Computed values

tetragonal BiPd9Zr2 (P4/mmm, tetragonal) was studied in r2SCAN meta-GGA, where its field gradient Vzz (Zr) equals -0.46 ×10²¹ V/m², its field gradient's asymmetry (Zr) equals 0.00, its quadrupole coupling size (Zr) equals 1.94 MHz, its highest NQR line (Zr) equals 0.583 MHz, its field gradient Vzz (Bi) equals 11.5 ×10²¹ V/m² and its field gradient's asymmetry (Bi) equals 0.00.